a-AlN, Cu at the Al position (CuAl), mean across sites by HSE06 hybrid DFT (remark: this method missed its lab check in oxides; a learned potential made the glass) → unrelaxed charge transition level from E_VBM, 0 → -1 in the 0 geometry 1.69 eV, vertical charge transition level below the CBM, charge 0 to -1 1.87 eV, unrelaxed charge transition level from E_VBM, -1 → -2 in the -1 geometry 3.21 eV, vertical charge transition level below the CBM, charge -1 to -2 0.31 eV, unrelaxed charge transition level from E_VBM, -2 → -1 in the -2 geometry 1.50 eV, vertical charge transition level below the CBM, charge -2 to -1 2.01 eV
a-Hf2Si2N2O5, Se at the O position (SeO), mean across sites by HSE06 hybrid DFT (remark: this method missed its lab check in oxides; a learned potential made the glass) → unrelaxed charge transition level from E_VBM, +2 → +1 in the +2 geometry 3.58 eV, vertical charge transition level below the CBM, charge +2 to +1 0.76 eV, unrelaxed charge transition level from E_VBM, +1 → 0 in the +1 geometry 2.24 eV, vertical charge transition level below the CBM, charge +1 to 0 2.10 eV
a-Zr2Al2O7, Cr at the Al position (CrAl), mean across sites by HSE06 hybrid DFT (remark: this method missed its lab check; a learned potential made the glass) → unrelaxed charge transition level from E_VBM, +2 → +1 in the +2 geometry 2.33 eV, vertical charge transition level below the CBM, charge +2 to +1 3.07 eV, unrelaxed charge transition level from E_VBM, +1 → 0 in the +1 geometry 3.12 eV, vertical charge transition level below the CBM, charge +1 to 0 2.15 eV, unrelaxed charge transition level from E_VBM, 0 → +1 in the 0 geometry 0.30 eV, vertical charge transition level below the CBM, charge 0 to +1 4.97 eV
a-HfO2, Co at the Hf position (CoHf), mean across sites by HSE06 hybrid DFT (remark: this method missed its lab check; a learned potential made the glass) → unrelaxed charge transition level from E_VBM, -2 → -1 in the -2 geometry 0.91 eV, vertical charge transition level below the CBM, charge -2 to -1 4.71 eV, unrelaxed charge transition level from E_VBM, -3 → -2 in the -3 geometry 3.67 eV, vertical charge transition level below the CBM, charge -3 to -2 1.92 eV